Simulation summary

Compound; Space group; System; Functional; Remark; Result
Zr3C2N; P-3m1; interstitial S; r²SCAN; with the framework broken; binding energy of one added S atom -3.36 eV
ordered MgTe0.75S0.25; Pmm2, No. 25; S interstitial; r²SCAN+rVV10; -; "binding energy of one added S atom -0.45 eV; volume that one added S atom takes up 11.8 Å³; change of the cell's net moment with one S atom added 0.00 μB"
intermetallic SrAg9Ga2; I41/amd, No. 141; S in an interstitial position; r²SCAN; -; "binding energy of one added S atom 0.63 eV; volume that one added S atom takes up 20.7 Å³; change of the cell's net moment with one S atom added 0.00 μB"
zirconium molybdenum nitride (ZrMoN); P4/nmm, No. 129; S in an interstitial position; r²SCAN; with one N atom pushed out of its site, with the framework broken; binding energy of one added S atom -1.50 eV
hafnium niobium carbide (Hf2NbC2); C2/c, No. 15; S in an interstitial position; r²SCAN; -; "binding energy of one added S atom 2.28 eV; volume that one added S atom takes up 10.1 Å³; change of the cell's net moment with one S atom added 0.00 μB"
strontium rhodium boride (SrRh2B2); Fddd, No. 70; S in an interstitial position; r²SCAN; -; "binding energy of one added S atom -1.27 eV; volume that one added S atom takes up 14.2 Å³; change of the cell's net moment with one S atom added 0.00 μB"
Sc5As4Te; Immm, No. 71; S in an interstitial position; r²SCAN; -; "binding energy of one added S atom -1.43 eV; volume that one added S atom takes up 28.8 Å³; change of the cell's net moment with one S atom added 0.00 μB"
Al3O3N; R-3m, No. 166; S in an interstitial position; r²SCAN; with the framework broken; binding energy of one added S atom -7.13 eV